Simulation summary

MoO3 (molybdenum(VI) oxide), ultrathin sheet, isotropic in-plane strain of -1%
functional: HSE06@PBE
calculated smallest direct gap: 4.242 eV